Simulation summary

r2SCAN run on Zn2PdLaSi (#44) finished: mean Bader basin volume (La) = 21.9 Å³, mean Bader basin volume (Pd) = 21.1 Å³, mean Bader basin volume (Zn) = 16.1 Å³, mean Bader basin volume (Si) = 18.9 Å³
r2SCAN run on Pt6PdU (#123) finished: mean Bader basin volume (U) = 15.7 Å³, mean Bader basin volume (Pd) = 14.5 Å³, mean Bader basin volume (Pt) = 16.8 Å³
r2SCAN+U run on MoLi2OF5 (#8) finished: mean Bader basin volume (Li) = 2.9 Å³, mean Bader basin volume (Mo) = 9.4 Å³, mean Bader basin volume (O) = 13.8 Å³, mean Bader basin volume (F) = 13.2 Å³
r2SCAN run on AlTlSiO4 (#62) finished: mean Bader basin volume (Tl) = 30.6 Å³, mean Bader basin volume (Al) = 3.5 Å³, mean Bader basin volume (Si) = 2.7 Å³, mean Bader basin volume (O) = 17.1 Å³
r2SCAN run on CuRhFe2 (#65) finished: mean Bader basin volume (Fe) = 11.1 Å³, mean Bader basin volume (Rh) = 16.4 Å³, mean Bader basin volume (Cu) = 12.3 Å³
r2SCAN+rVV10 run on AuBaS6 (#2) finished: mean Bader basin volume (Ba) = 25.6 Å³, mean Bader basin volume (Au) = 21.1 Å³, mean Bader basin volume (S) = 24.6 Å³
r2SCAN run on Mg5La4Sr (#123) finished: mean Bader basin volume (Sr) = 25.1 Å³, mean Bader basin volume (La) = 33.3 Å³, mean Bader basin volume (Mg) = 33.5 Å³
r2SCAN run on AlZn3Ag (#8) finished: mean Bader basin volume (Ag) = 18.3 Å³, mean Bader basin volume (Zn) = 15.1 Å³, mean Bader basin volume (Al) = 12.3 Å³
r2SCAN run on Pd2Ni2Zr2HfAs4 (#6) finished: mean Bader basin volume (Hf) = 14.0 Å³, mean Bader basin volume (Zr) = 13.7 Å³, mean Bader basin volume (Ni) = 12.7 Å³, mean Bader basin volume (Pd) = 18.5 Å³, mean Bader basin volume (As) = 21.0 Å³
r2SCAN run on Chevrel phase Mo6TmSe8 finished: mean Bader basin volume (Tm) = 16.2 Å³, mean Bader basin volume (Mo) = 14.1 Å³, mean Bader basin volume (Se) = 25.6 Å³
r2SCAN+rVV10 run on Ta6SnK2Br18 (#148) finished: mean Bader basin volume (K) = 23.1 Å³, mean Bader basin volume (Sn) = 23.6 Å³, mean Bader basin volume (Ta) = 14.7 Å³, mean Bader basin volume (Br) = 32.2 Å³
r2SCAN run on Pd3Ni2Fe2 (#12) finished: mean Bader basin volume (Fe) = 10.6 Å³, mean Bader basin volume (Ni) = 11.4 Å³, mean Bader basin volume (Pd) = 15.8 Å³
r2SCAN run on Hf2Zr4C3Sb3 (C2/c) finished: mean Bader basin volume (Hf) = 13.6 Å³, mean Bader basin volume (Zr) = 13.8 Å³, mean Bader basin volume (C) = 15.3 Å³, mean Bader basin volume (Sb) = 28.5 Å³
r2SCAN run on NbRuRhGa (I-4m2) finished: mean Bader basin volume (Nb) = 12.4 Å³, mean Bader basin volume (Ru) = 17.2 Å³, mean Bader basin volume (Rh) = 17.0 Å³, mean Bader basin volume (Ga) = 12.3 Å³
r2SCAN+rVV10 run on CrNiK2Se4 (#70) finished: mean Bader basin volume (K) = 21.3 Å³, mean Bader basin volume (Ni) = 13.7 Å³, mean Bader basin volume (Cr) = 11.4 Å³, mean Bader basin volume (Se) = 34.8 Å³
r2SCAN run on SnAu4La2Ge3 (#115) finished: mean Bader basin volume (La) = 22.8 Å³, mean Bader basin volume (Au) = 24.1 Å³, mean Bader basin volume (Sn) = 21.7 Å³, mean Bader basin volume (Ge) = 18.4 Å³
r2SCAN+U+rVV10 run on VF3·2H2O (#14) finished: mean Bader basin volume (V) = 7.8 Å³, mean Bader basin volume (O) = 16.3 Å³, mean Bader basin volume (H) = 1.5 Å³, mean Bader basin volume (F) = 14.6 Å³
r2SCAN+rVV10 run on K2TeBr4 (#139) finished: mean Bader basin volume (K) = 21.7 Å³, mean Bader basin volume (Te) = 37.7 Å³, mean Bader basin volume (Br) = 39.5 Å³
r2SCAN run on Co6La12Si (#204) finished: mean Bader basin volume (La) = 27.9 Å³, mean Bader basin volume (Co) = 22.3 Å³, mean Bader basin volume (Si) = 42.8 Å³
r2SCAN run on Ru2GaAl (P4/mmm) finished: mean Bader basin volume (Ru) = 18.8 Å³, mean Bader basin volume (Ga) = 10.9 Å³, mean Bader basin volume (Al) = 5.0 Å³
r2SCAN run on Ta3Se4 (#176) finished: mean Bader basin volume (Ta) = 14.5 Å³, mean Bader basin volume (Se) = 25.4 Å³
r2SCAN run on CoMnNbHf (#216) finished: mean Bader basin volume (Hf) = 13.4 Å³, mean Bader basin volume (Nb) = 15.2 Å³, mean Bader basin volume (Mn) = 15.9 Å³, mean Bader basin volume (Co) = 15.4 Å³
r2SCAN run on GaTiFe2 (#225) finished: mean Bader basin volume (Fe) = 14.1 Å³, mean Bader basin volume (Ti) = 10.1 Å³, mean Bader basin volume (Ga) = 14.8 Å³
r2SCAN+U run on FeSO3 (#148) finished: mean Bader basin volume (Fe) = 10.0 Å³, mean Bader basin volume (S) = 12.1 Å³, mean Bader basin volume (O) = 13.1 Å³